| Compound | Case | Functional | Remark | Result |
|---|---|---|---|---|
| reaction Ir(EtCp)(cod)* → Ir(cod)* + (EtCp)* on Ir(111) precovered with 5.6 CO per nm² | 1.61 nm² cell, cod: 1,5-cyclooctadiene | harmonic transition-state theory on r2SCAN+rVV10//rev-vdW-DF2 | the same calculation in rev-vdW-DF2 missed its lab check on clean surfaces' barriers; the barrier may be too high, as the path starts above the reactants' lowest state; DFT didn't follow the whole path; may be too fast, as any rise to the separated fragments isn't counted | log10 of the rate constant of the forward reaction in s⁻¹ at 200 °C -0.4; log10 of the rate constant of the forward reaction in s⁻¹ at 300 °C 1.8; log10 of the rate constant of the forward reaction in s⁻¹ at 400 °C 3.4 |
| H loss from adsorbed SiH3CH3 to give SiH2CH3* and H* on the Ni/Si termination of NiSi(111) after preadsorption of 2.6 PF3/nm² | A = 1.16 nm² | harmonic transition-state theory on optB88-vdW//rev-vdW-DF2 | the same calculation in rev-vdW-DF2 missed its lab check on clean surfaces' barriers | log10 of the rate constant of the forward reaction in s⁻¹ at 200 °C 5.5; log10 of the rate constant of the forward reaction in s⁻¹ at 300 °C 6.6; log10 of the rate constant of the forward reaction in s⁻¹ at 400 °C 7.3; log₁₀ of the reaction probability per gas-surface collision at 300 °C, without blocking by the layer -5.3 |
| Si2H6* → SiH3SiH2* + H* on Ru(10-15) precovered with 8.9 O/nm² | A = 1.35 nm² | harmonic transition-state theory on rev-vdW-DF2 | this method missed its lab check on clean surfaces' barriers; it may split as it lands; the search may have missed a lower arrangement of the layer; the barrier may be too low, as DFT didn't follow the whole path | log10 of the rate constant of the forward reaction in s⁻¹ at 200 °C 12.8; log10 of the rate constant of the forward reaction in s⁻¹ at 300 °C 12.9; log10 of the rate constant of the forward reaction in s⁻¹ at 400 °C 13.0 |
| the reaction CH3NC(CH3)NCH2* → CH3NC(CH3)NCH* + H* on Al-terminated NiAl(100) | - | harmonic transition-state theory on r2SCAN+rVV10//rev-vdW-DF2 | the same calculation in rev-vdW-DF2 missed its lab check on barriers | log10 of the rate constant of the forward reaction in s⁻¹ at 200 °C 2.1; log10 of the rate constant of the forward reaction in s⁻¹ at 300 °C 3.9; log10 of the rate constant of the forward reaction in s⁻¹ at 400 °C 5.2; log10(k_rev/s⁻¹) at 300 °C, per site at unit coverages 6.4; common logarithm of the reaction probability per molecule striking the surface from the gas at 300 °C 0.0 |
| the reaction Cu(dmap)2* → Cu(CH3N(CH3)CH2C(CH3)O)(dmap)* + H* on Al-terminated θ-CuAl2(001) precovered with 2.7 CH3CH(CH2)CH3 per nm² | 1.83 nm² cell, dmap: 1-dimethylamino-2-propoxide | harmonic transition-state theory on RPBE//rev-vdW-DF2 | the surface itself rearranges; the layer rearranges into a higher form than its reference, and a lower one may exist; the search may have missed a lower arrangement of the layer; may be too fast, as any rise to the separated fragments isn't counted | log10 of the rate constant of the forward reaction in s⁻¹ at 200 °C 0.7; log10 of the rate constant of the forward reaction in s⁻¹ at 300 °C 2.9; log10 of the rate constant of the forward reaction in s⁻¹ at 400 °C 4.5 |
| the reaction CH3OH* → CH3O* + H* on Mo(110) precovered with 2.3 (EtCp) per nm² | 1.75 nm² cell | harmonic transition-state theory on r2SCAN+rVV10//rev-vdW-DF2 | the same calculation in rev-vdW-DF2 missed its lab check on clean surfaces' barriers | log10 of the rate constant of the forward reaction in s⁻¹ at 200 °C 10.2; log10 of the rate constant of the forward reaction in s⁻¹ at 300 °C 10.6; log10 of the rate constant of the forward reaction in s⁻¹ at 400 °C 10.8; log10(k_rev/s⁻¹) at 300 °C, per site at unit coverages -3.8; log₁₀ of the reaction probability per gas-surface collision at 300 °C, without blocking by the layer -0.9 |
| reaction Zr(MeCp)* + H* → Zr* + MeCpH* on Si-terminated ZrSi2(021) (axes c < a < b) | MeCpH: 1-methylcyclopentadiene | harmonic transition-state theory on rev-vdW-DF2 | this method missed its lab check on barriers; the path's real top is probably higher; only an estimate, as no saddle converged | log10 of the site-normalized forward rate constant in s⁻¹ at unit coverages, 200 °C -19.3; log10 of the site-normalized forward rate constant in s⁻¹ at unit coverages, 300 °C -13.4; log10 of the site-normalized forward rate constant in s⁻¹ at unit coverages, 400 °C -9.3; log10(k_rev/s⁻¹) at 300 °C, per site at unit coverages 5.8 |
| SiI2OCH3(ads) → SiIOCH3(ads) + I(ads) on HfSi(210) (Si termination, b < c < a setting) | - | harmonic transition-state theory on r2SCAN+rVV10//rev-vdW-DF2 | the same calculation in rev-vdW-DF2 missed its lab check on barriers | log10 of the rate constant of the forward reaction in s⁻¹ at 200 °C 12.1; log10 of the rate constant of the forward reaction in s⁻¹ at 300 °C 12.4; log10 of the rate constant of the forward reaction in s⁻¹ at 400 °C 12.5; log10(k_rev/s⁻¹) at 300 °C, per site at unit coverages 10.0 |